DFT results

[r2SCAN+U shifted to the HSE06 gap] Mg3Mn3O4(BO3)2 [P1]: zero-frequency electronic refractive index = 1.92, optical dielectric constant = 3.70, real part of the complex refractive index at 589 nm = 2.08, long-wavelength Δn = 0.141, refractive-index anisotropy at 589 nm = 0.265, optical absorption edge at 1 μm⁻¹ (direct transitions only) = 2.07 eV; vs experiment: Mg3Mn3O4(BO3)2 (pinakiolite, C2/m): refractive index 2.065 (single crystal, at 589 nm, greatest principal value)
[r2SCAN+rVV10] La6AsP2Te3 [C2/m]: color coordinate L* = 58, CIELAB a* = -7, CIELAB b* = -3, CIELAB chroma C* = 8